Relaxed structures from a DFT study of the reaction N2H4(g) → N2H3* + H* (dissociative adsorption; N2H3 goes to the Al atom and H to the N atom) at two top atoms that face each other across a trough (bare Al and bare N) on clean AlN(10-10)

They can include metastable forms, forms that only their symmetry keeps from distorting, and reference structures, such as a clean host or a free molecule. Many lattices were held, and may come from another functional. Learned potentials proposed many of the starting structures, and made any amorphous part.

A slab (48 Al, 20 H and 50 N atoms), relaxed in r2SCAN+rVV10 with the first 48 atoms held:
118
Lattice="12.4152 0 0 0 9.9456 0 0 0 22.5" pbc="T T F"
H 0 4.48 6
H 3.104 4.48 6
H 6.208 4.48 6
H 9.311 4.48 6
H 0 9.453 6
H 3.104 9.453 6
H 6.208 9.453 6
H 9.311 9.453 6
H 0 2.213 6.542
H 3.104 2.213 6.542
H 6.208 2.213 6.542
H 9.311 2.213 6.542
H 0 7.186 6.542
H 3.104 7.186 6.542
H 6.208 7.186 6.542
H 9.311 7.186 6.542
Al 0 0 7.501
Al 3.104 0 7.501
Al 6.208 0 7.501
Al 9.311 0 7.501
N 0 1.898 7.501
N 3.104 1.898 7.501
N 6.208 1.898 7.501
N 9.311 1.898 7.501
Al 0 4.973 7.501
Al 3.104 4.973 7.501
Al 6.208 4.973 7.501
Al 9.311 4.973 7.501
N 0 6.871 7.501
N 3.104 6.871 7.501
N 6.208 6.871 7.501
N 9.311 6.871 7.501
Al 1.552 2.486 8.397
Al 4.656 2.486 8.397
Al 7.76 2.486 8.397
Al 10.863 2.486 8.397
N 1.552 4.385 8.397
N 4.656 4.385 8.397
N 7.76 4.385 8.397
N 10.863 4.385 8.397
Al 1.552 7.459 8.397
Al 4.656 7.459 8.397
Al 7.76 7.459 8.397
Al 10.863 7.459 8.397
N 1.552 9.357 8.397
N 4.656 9.357 8.397
N 7.76 9.357 8.397
N 10.863 9.357 8.397
N 1.569 1.876 10.198
N 4.654 1.874 10.165
N 7.758 1.871 10.167
N 10.855 1.876 10.192
Al 1.551 4.927 10.195
Al 4.653 4.93 10.191
Al 7.766 4.931 10.19
Al 10.859 4.927 10.198
N 1.548 6.846 10.173
N 4.649 6.845 10.17
N 7.768 6.845 10.167
N 10.863 6.845 10.175
Al 1.553 9.917 10.199
Al 4.659 9.926 10.184
Al 7.76 9.918 10.191
Al 10.859 9.915 10.203
Al 6.205 2.493 11.047
Al 3.099 7.449 11.025
Al 6.213 7.437 11.013
Al 9.313 7.452 11.038
Al 12.411 7.451 11.037
Al 0.002 2.476 11.053
Al 3.141 2.477 11.095
Al 9.283 2.472 11.084
N -0.001 4.362 11.088
N 3.101 4.36 11.079
N 6.21 4.378 11.056
N 9.312 4.359 11.086
N 0.003 9.338 11.098
N 3.121 9.34 11.108
N 6.197 9.318 11.08
N 9.304 9.34 11.101
N 6.195 1.863 12.786
N 3.083 6.825 12.846
N 6.227 6.823 12.83
N 0.005 1.851 12.897
N 9.275 1.855 12.931
Al 3.108 4.904 12.934
Al 6.221 4.904 12.917
N 9.313 6.819 12.864
N 12.409 6.821 12.869
Al 3.066 9.928 12.935
Al 6.252 9.943 12.879
N 3.161 1.864 12.959
Al 9.29 4.904 12.955
Al 12.41 4.917 12.955
Al 9.302 9.908 12.98
Al 12.409 9.898 12.973
Al 1.571 2.597 13.53
Al 10.847 2.593 13.521
Al 4.661 7.408 13.497
Al 1.54 7.557 13.5
Al 7.764 7.551 13.495
Al 10.857 7.557 13.508
Al 7.676 2.549 13.697
N 7.749 4.346 13.718
N 10.858 4.345 13.729
N 1.552 4.351 13.724
N 4.662 4.412 13.701
N 4.664 9.233 13.744
N 1.558 9.306 13.743
N 10.857 9.306 13.743
Al 4.76 2.595 13.794
N 7.734 9.303 13.751
H 4.745 9.65 14.678
N 5.453 1.831 15.396
N 6.928 1.907 15.468
H 7.29 0.981 15.71
H 7.202 2.572 16.19
H 5.105 2.038 16.326

A slab (48 Al, 20 H and 50 N atoms), relaxed in r2SCAN+rVV10 with the first 48 atoms held:
118
Lattice="12.4152 0 0 0 9.9456 0 0 0 22.5" pbc="T T F"
H 0 4.48 6
H 3.104 4.48 6
H 6.208 4.48 6
H 9.311 4.48 6
H 0 9.453 6
H 3.104 9.453 6
H 6.208 9.453 6
H 9.311 9.453 6
H 0 2.213 6.542
H 3.104 2.213 6.542
H 6.208 2.213 6.542
H 9.311 2.213 6.542
H 0 7.186 6.542
H 3.104 7.186 6.542
H 6.208 7.186 6.542
H 9.311 7.186 6.542
Al 0 0 7.501
Al 3.104 0 7.501
Al 6.208 0 7.501
Al 9.311 0 7.501
N 0 1.898 7.501
N 3.104 1.898 7.501
N 6.208 1.898 7.501
N 9.311 1.898 7.501
Al 0 4.973 7.501
Al 3.104 4.973 7.501
Al 6.208 4.973 7.501
Al 9.311 4.973 7.501
N 0 6.871 7.501
N 3.104 6.871 7.501
N 6.208 6.871 7.501
N 9.311 6.871 7.501
Al 1.552 2.486 8.397
Al 4.656 2.486 8.397
Al 7.76 2.486 8.397
Al 10.863 2.486 8.397
N 1.552 4.385 8.397
N 4.656 4.385 8.397
N 7.76 4.385 8.397
N 10.863 4.385 8.397
Al 1.552 7.459 8.397
Al 4.656 7.459 8.397
Al 7.76 7.459 8.397
Al 10.863 7.459 8.397
N 1.552 9.357 8.397
N 4.656 9.357 8.397
N 7.76 9.357 8.397
N 10.863 9.357 8.397
N 1.562 1.876 10.19
N 4.654 1.872 10.164
N 7.761 1.873 10.164
N 10.853 1.876 10.19
Al 1.555 4.929 10.199
Al 4.652 4.932 10.193
Al 7.763 4.932 10.193
Al 10.86 4.929 10.199
N 1.552 6.846 10.177
N 4.648 6.842 10.17
N 7.767 6.842 10.17
N 10.863 6.846 10.177
Al 1.555 9.913 10.202
Al 4.653 9.917 10.185
Al 7.762 9.917 10.184
Al 10.86 9.913 10.202
Al 0 2.477 11.048
Al 6.208 2.494 11.033
Al 3.103 7.45 11.04
Al 6.207 7.427 11.021
Al 9.312 7.45 11.04
Al 0 7.452 11.04
Al 3.128 2.476 11.077
Al 9.286 2.476 11.077
N 0 4.363 11.09
N 3.105 4.362 11.091
N 6.208 4.38 11.071
N 9.31 4.362 11.091
N 0 9.338 11.096
N 3.113 9.338 11.101
N 6.208 9.308 11.053
N 9.302 9.338 11.102
N 6.208 1.846 12.771
N 0 1.852 12.891
N 3.138 1.856 12.927
N 9.276 1.856 12.927
Al 6.208 4.914 12.945
N 0 6.824 12.874
N 3.109 6.826 12.874
N 6.208 6.83 12.857
N 9.306 6.826 12.874
Al 6.208 9.902 12.85
Al 0 4.921 12.957
Al 3.126 4.91 12.961
Al 9.289 4.91 12.961
Al 0 9.897 12.971
Al 3.108 9.908 12.966
Al 9.307 9.908 12.967
Al 1.566 2.597 13.517
Al 10.849 2.598 13.517
Al 1.554 7.559 13.51
Al 4.663 7.557 13.504
Al 7.753 7.557 13.504
Al 10.861 7.56 13.51
Al 4.731 2.561 13.662
Al 7.684 2.561 13.664
N 1.556 4.349 13.728
N 4.669 4.347 13.733
N 7.746 4.347 13.733
N 10.858 4.35 13.729
N 1.559 9.309 13.741
N 10.856 9.31 13.741
N 4.685 9.319 13.758
N 7.73 9.32 13.758
H 5.149 0.602 15.087
H 7.266 0.604 15.09
N 5.463 1.588 15.343
N 6.95 1.59 15.344
H 5.141 1.823 16.278
H 7.27 1.826 16.28
